With transition-state theory on r2SCAN+rVV10, we obtain for bis(acetylacetonato)dicarbonylruthenium adsorbed on a full inhibitor layer of (dimethylamino)trimethylsilane (bound by SiMe3(NMe2) + H* → SiC3H9* + C2H7N; 2.8 per nm²), less one molecule per cell, on amorphous SiO2 surface bearing 4.1 OH groups per nm² (1.45 nm² surface unit cell) (remark: not checked against measurements; crowded by its periodic images; one patch of a glass that a learned potential made; the slab has a lower form; with estimated vibrations) a Arrhenius activation energy of molecular desorption (250 °C) of 0.62 eV, a log10 of the prefactor of molecular desorption in s⁻¹ (250 °C) of 18.7, a log10 of the rate constant of molecular desorption in s⁻¹ (150 °C) of 11.3 and a log10 of the rate constant of molecular desorption in s⁻¹ (250 °C) of 12.7.